perovskite SmRhO3
functional: MACE-MPA-0 (machine-learned potential)
formation energy: -2.3 eV per atom